Computed values

With r2SCAN+rVV10, we obtain for the reaction O-H* + O-ZrCl3* → (O)2ZrCl2* + HCl (later ligand exchange; following O-H* + ZrCl4 → O-ZrCl3* + HCl; the grafted Zr is bonded to two O and one OH of the surface) on hydroxylated monoclinic HfO$_{2}$($\bar{1}$11), with 2.3 terminal OH and 2.3 bridging OH per nm² (1.31 nm² supercell) a ZPE correction to E$_{a}$ of -0.13 eV and a zero-point correction to ΔE$_{rxn}$ to the separated products of -0.16 eV. Calculations on the reaction H* + H* → H2(g) (recombinative desorption) at two top atoms that face each other across a trough (Ge-H and Ge-H) on Si(110) surface covered with adsorbed hydrogen (1.25 nm² surface cell) with r2SCAN+rVV10 yield a ΔE$_{ZPE}$ of activation of -0.09 eV and a change in the reaction energy on including ZPE, with the products fully separated of -0.14 eV. With r2SCAN+rVV10, we obtain for the etch step (*Ge)2GeI2 + I(g) → (*Ge)GeI3 + *Ge• (I• breaking the Ge-Ge back bond; once the site has reacted with 1 HI) on Ge(100)-(2×1), with one H on each dimer atom (1.28 nm² cell) (remark: a structure isn't fully relaxed; its electronic state is in doubt; the saddle may be that of another motion) a zero-point correction to the activation barrier (from an intermediate) of 0.00 eV. Calculations on the reaction AsH3(g) + Cl* → AsH2* + HCl(g) (exchange with a surface group; the molecule's H atom bonds to the surface group's Cl atom, and the rest of the molecule stays on the surface) at a surface Ga atom on otherwise clean GaP(001)-(2×4) with mixed dimers (H on an adjacent P atom, 2.36 nm² surface cell) with r2SCAN+rVV10 yield a vibrational zero-point contribution to the energy barrier from the adsorbed state of -0.06 eV, a ΔE$_{ZPE}$ of the TS, referenced to infinitely separated reactants of -0.02 eV and a ZPE(separated products) − ZPE(separated reactants) of -0.02 eV. With r2SCAN+rVV10, we obtain for the reaction Cr(CO)6 → Cr(CO)5* + CO (neutral ligand's displacement) on OH-terminated α-cristobalite SiO$_{2}$(101), 4.9 single SiOH/nm² (1.63 nm² surface cell) a ZPE shift of the forward reaction barrier, from the adsorbed state of -0.07 eV, a ZPE contribution to the saddle-point energy relative to the separated reactants of -0.05 eV, a zero-point vibrational contribution to ΔE$_{ads}$ in the pre-reaction state of 0.02 eV and a change in zero-point energy from the separated reactants to the separated products of -0.06 eV. With r2SCAN+rVV10, we obtain for the reaction SiH2* → SiH* + H* (further dissociation; following SiH4 → SiH3* + H* and then SiH3* → SiH2* + H*; the grafted Si is bonded to three Cu of the surface) on Cu(111) clean surface (0.88 nm² surface cell) a ΔE$_{ZPE}$ of activation of -0.07 eV and a ZPE contribution to the reaction energy ΔE of -0.02 eV. With r2SCAN+rVV10, we obtain for the reaction O-H* + O-Zr(NMe2)3* → (O)2Zr(NMe2)2* + HNMe2 (later ligand exchange; following O-H* + Zr(NMe2)4 → O-Zr(NMe2)3* + HNMe2; the grafted Zr is bonded to one O and two OH of the surface) on hydroxylated hexagonal La$_{2}$O$_{3}$(0001) at a coverage of 10.0 OH per nm² (1.20 nm² surface cell) a ΔE$_{ZPE}$ of activation of -0.10 eV and a change in the reaction energy on including ZPE, with the products fully separated of 0.03 eV. Calculations on the reaction N2H4 → NHNH2* + H* (dissociative adsorption) on InGaZnO$_{4}$ (amorphous, bare surface) (1.16 nm² supercell) with r2SCAN+rVV10 (remark: one patch of a glass that a learned potential made) yield a vibrational zero-point contribution to the energy barrier from the adsorbed state of -0.16 eV, a ΔE$_{ZPE}$ of the TS, referenced to infinitely separated reactants of -0.05 eV, a ΔZPE_ads (pre-reaction state) of 0.11 eV and a ZPE contribution to the product energy relative to the separated reactants of 0.04 eV.